Computed values

| crystal | space group | case | theory | remark | result |
|---|---|---|---|---|---|
| InAu2La2 | #127 | - | r2SCAN | - | field gradient's asymmetry (La) 0.29; field gradient Vzz (Au) 26.6 ×10²¹ V/m²; field gradient's asymmetry (Au) 0.03 |
| Sr2CaWO6 | P21/c | La on Ca's site, in the growth that favours it most | r²SCAN with HSE06 band edges | further charges may be stable | formation energy with Fermi level in mid gap -0.85 eV |
| Y2La3Se6 | #166 | - | r²SCAN+rVV10 | - | elastic constant (C44) 14.8 GPa; elastic constant (C14) -6.2 GPa |
| IrRh5Ta6 | #71 | 193Ir Mössbauer spectroscopy | r2SCAN | - | quadrupole splitting (Ir) -0.29 mm/s |
| PdRh6Fe | #123 | - | r²SCAN + spin-orbit coupling | - | orbital moments (spins along c, Fe) 0.055 μB; orbital moments (spins along a, Fe) 0.059 μB |
| AuCu4Mn | #65 | - | r2SCAN | - | quadrupole coupling size (Au) 35.0 MHz; highest NQR line (Au) 18.5 MHz |
| fergusonite TaLuO4 | #15 | W_Ta | r²SCAN with HSE06 band edges | - | zero phonon line (hole capture at charge 0) 3.94 eV; relaxation energy (hole capture at charge 0) 0.94 eV; mean phonon energy (hole capture at charge 0) 82 meV; lower bound on the Huang Rhys factor (hole capture at charge 0) 11.4; classical barrier to nonradiative capture (hole capture at charge 0) 2.41 eV; emission peak if radiative (hole capture at charge 0) 3.00 eV |
| CuNa2P | #63 | hole-type charge carriers | HSE06 + spin-orbit coupling | - | Seebeck coefficient at 900 K (doping 1e+18 per cm³) 672 μV/K; Seebeck coefficient at 900 K (doping 1e+19 per cm³) 476 μV/K; Seebeck coefficient at 900 K (doping 1e+20 per cm³) 291 μV/K; Seebeck coefficient at 900 K (doping 1e+21 per cm³) 147 μV/K |
| RhRb2F8 | #12 | - | r²SCAN shifted to the HSE06 gap | - | refractive index at 589 nm (at 3° from b) 1.55; refractive index at 589 nm (at 14° from a) 1.62; refractive index at 589 nm (at 38° from c) 1.70 |
| PtPdIrRu | #99 | - | r2SCAN | - | quadrupole coupling size (Ir) 7.15 MHz; highest NQR line (Ir) 3.57 MHz |
| Ba2Ge | Pnma | electrons | r²SCAN + spin-orbit coupling | The undoped crystal's own electrons and holes change the coefficient by 10 μV/K or more up to 10¹⁸ per cm³ at 300 K, up to 10¹⁹ at 600 K and up to 10²⁰ at 900 K, and the second set's often at heavier doping and lower temperature too. Those values hang on the gap, and on giving electrons and holes the same relaxation time. r2SCAN usually makes a gap too narrow. HSE06 gives these bands a gap of 0.33 eV | highest power factor over relaxation time (600 K) 9.9 ×10¹⁰ W/(m K² s); highest power factor over relaxation time (900 K) 20 ×10¹⁰ W/(m K² s) |
| SnTiO4 | #109 | Nb_Ti | r²SCAN with HSE06 band edges | further charges may be stable | transition level above valence band (+1/0) 3.23 eV; transition level below conduction band (+1/0) 0.20 eV |
| Sb2SiTe4 | #166 | conduction electrons | HSE06 + spin-orbit coupling | - | Seebeck coefficient at 900 K (doping 1e+19 per cm³) -69 μV/K |
| GaMnCa2S5 | #36 | - | r2SCAN | - | rms displacement at 298 K (Ga, a) 0.087 Å; rms displacement at 298 K (Ga, b) 0.105 Å; rms displacement at 298 K (Ga, c) 0.095 Å; rms displacement at 298 K (S, a) 0.094 Å; rms displacement at 298 K (S, b) 0.107 Å; rms displacement at 298 K (S, c) 0.097 Å |
| Ag6IrBa12 | #148 | - | r2SCAN | - | field gradient Vzz (Ir) -6.51 ×10²¹ V/m²; field gradient's asymmetry (Ir) 0.00; quadrupole coupling size (Ir) 129 MHz; highest NQR line (Ir) 64.3 MHz |
| Y4AgAu2 | R-3m | 197Au Mössbauer spectrum | r2SCAN | - | quadrupole splitting (Au) 0.51 mm/s; field gradient Vzz (Au) 4.84 ×10²¹ V/m²; field gradient's asymmetry (Au) 0.00 |
| CuFeSb | #129 | - | r²SCAN + spin-orbit coupling | - | magnetic anisotropy constant -0.97 MJ/m³; magnetic anisotropy energy -0.29 meV per magnetic atom |
| Ni9Mg2La | #166 | - | r2SCAN | - | spin wave stiffness 672 meV Å²; exchange stiffness 5.4 pJ/m |
| BiBrTe on TiNBr | - | - | HSE06 with a spin-orbit shift | - | theoretical lower sheet's gap 1.597 eV; theoretical upper sheet's gap 1.226 eV |
| Zr2CrFe3 | P63/mmc | - | r²SCAN + spin-orbit coupling | - | orbital moments (spins along c, Zr) -0.009 μB; orbital moments (spins along c, Fe) 0.047 μB; orbital moments (spins along a, Fe) 0.042 μB |
| BaNb2O11P2 | #167 | hole-type charge carriers | HSE06 + spin-orbit coupling | The holes are so heavy that they may hop rather than move in bands, which the calculation assumes | Seebeck coefficient at 300 K (doping 1e+18 per cm³) 702 μV/K; Seebeck coefficient at 300 K (doping 1e+19 per cm³) 504 μV/K; Seebeck coefficient at 300 K (doping 1e+20 per cm³) 313 μV/K; Seebeck coefficient at 300 K (doping 1e+21 per cm³) 156 μV/K |
| PuMgCsTe3 | #63 | - | r²SCAN+rVV10 shifted to the HSE06 gap | - | refractive index at long wavelengths 2.35; refractive index at 589 nm 2.67; birefringence at long wavelengths 0.195; birefringence at 589 nm 0.609; onset of direct absorption at 1 per μm 2.06 eV |
| SrHgCdF6 | P-31c | - | r2SCAN | - | quadrupole coupling size (Hg) 96.0 MHz; highest NQR line (Hg) 48.0 MHz |
| Sn3In2S7 | #11 | - | r²SCAN + spin-orbit coupling | The undoped crystal's own electrons and holes change the coefficient by 10 μV/K or more up to 10¹⁸ per cm³ at 600 K and up to 10¹⁹ at 900 K, and the second set's often at heavier doping and lower temperature too. Those values hang on the gap, and on giving electrons and holes the same relaxation time. r2SCAN usually makes a gap too narrow. HSE06 gives these bands a gap of 1.02 eV | undoped Seebeck coefficient with scattering by density of states (300 K) -155 μV/K |